Calculations on RbVSe2 (Fddd) with mBEEF yield a DOS within ~0.4 eV of EF of 0.536 states/eV per atom, a spin polarization around the Fermi energy of 32.14 % and a largest local spin magnetic moment μ_spin of 1.618 Bohr magnetons.